Sc$_4$As$_3$N (space group Pm$\bar{3}$m) by r2SCAN-L (remark: doubtful: the cell and its end members may not have kept one structure) -> excess enthalpy over a mechanical mixture of Fm$\bar{3}$m ScN and Fm$\bar{3}$m ScAs 361.0 meV per atom